Calculated properties

V12RhGe3 in Pmmm was studied in r²SCAN, where its density equals 7.29 g/cm³, its formation energy ΔE_cp relative to the most competing phases equals 5 meV/atom, its cohesive energy per atom equals 4.95 eV atom⁻¹ and its N(E_F) equals 0.99 per eV per atom.
Within r2SCAN+rVV10, Ag8Hg3Ge4WTe8S8 in P1 is found to have a density of 6.22 g/cm³, a formation energy ΔE_cp relative to the most competing phases of 149 meV/atom and a cohesive energy per atom of 3.14 eV atom⁻¹.
Within r²SCAN, γ-LiBO2 is found to have a density of 2.90 g/cm³, a formation energy ΔE_cp relative to the most competing phases of -25 meV/atom and a cohesive energy per atom of 5.92 eV atom⁻¹. Experiment gives LiBO2 (P21/c) a density of 2.18 g/cm³.
Within r2SCAN+rVV10, CuZn2(BC4N4)3(CN)4 in Cm (spin-paired calculation) is found to have a density of 1.86 g/cm³ and a cohesive energy per atom of 5.63 eV atom⁻¹.